Simulation summary

| compound | space group | method | result |
|---|---|---|---|
| C12H12AgN5O5S | P-1, No. 2 | r2SCAN+rVV10 | mean Bader charge (Ag) 0.67 e; mean Bader charge (C) 0.24 e; mean Bader charge (O) -0.85 e; mean Bader charge (N) -0.62 e; mean Bader charge (H) 0.28 e; mean Bader charge (S) 0.39 e |
| AgAuMgPd | F-43m, No. 216 | r²SCAN | mean Bader charge (Mg) 1.62 e; mean Bader charge (Pd) -0.66 e; mean Bader charge (Ag) -0.01 e; mean Bader charge (Au) -0.95 e |
| CLu3Sn | Pm-3m, No. 221 | r²SCAN | mean Bader charge (Lu) 1.50 e; mean Bader charge (Sn) -2.16 e; mean Bader charge (C) -2.35 e |
| AlCCrMn | P-3m1, No. 164 | r²SCAN | mean Bader charge (Cr) 0.39 e; mean Bader charge (Mn) 0.51 e; mean Bader charge (Al) 0.52 e; mean Bader charge (C) -1.42 e |
| ScRh2PdB | P4/mmm | r²SCAN | mean Bader charge (Sc) 1.71 e; mean Bader charge (Rh) -0.61 e; mean Bader charge (Pd) -0.53 e; mean Bader charge (B) 0.04 e |
| orthorhombic beryllium silicon nitride | Pna21, No. 33 | r²SCAN | mean Bader charge (Be) 1.73 e; mean Bader charge (Si) 3.18 e; mean Bader charge (N) -2.45 e |
| LaScRuGe2 | I-4m2 | r²SCAN | mean Bader charge (La) 1.47 e; mean Bader charge (Sc) 1.51 e; mean Bader charge (Ru) -0.92 e; mean Bader charge (Ge) -1.03 e |
| Sr3PtP4 | Immm | r²SCAN | mean Bader charge (Sr) 1.42 e; mean Bader charge (Pt) -0.53 e; mean Bader charge (P) -0.93 e |